With r²SCAN+U, we obtain for CoBe2Cl6 (C2/c, no. 15) a NN Be–Cl separation of 2.02 angstrom and a NN Co–Cl separation of 2.28 angstrom.
With DFT (r2SCAN), we obtain for Mo4GaSiC2 (P-6m2) a NN Mo–C separation of 2.10 angstrom, a NN Mo–Si separation of 2.59 angstrom and a NN Mo–Ga separation of 2.78 angstrom.
Calculations on Sn2PtLa6 (P-62m, no. 189) with DFT (r2SCAN) yield a NN La–Pt separation of 3.05 angstrom and a NN La–Sn separation of 3.38 angstrom.
With DFT (r2SCAN), we obtain for Hf2Rh5Ir (Pbam) a NN Hf–Rh separation of 2.76 angstrom, a NN Rh–Ir separation of 2.76 angstrom and a distance between nearest rhodium atoms of 2.77 angstrom.